Formula  Case  Functional  Remark  E_mix (reference: MnPtS4 and MnPtSe4 sheets of the same type) [meV per atom]
MnPtSe3S  sheet  WC  doubtful: it includes the strain energy of another functional's geometry  0.430